GGA-PBE run on AsNbO4 (space group Pna21), +2.4% uniaxial strain along [001], other dimensions held finished: directional harmonic mean hole mass ⟨1/m_h*⟩⁻¹ = 4.000 m₀